Computed values

With DFT-HSE06, we obtain for the (110) Bi₄TeY₅ surface (space group I4/m) (13.9 Å film) (remark: doubtful: it includes the strain energy of another functional's geometry) a surface energy σ of 0.8 J m-2.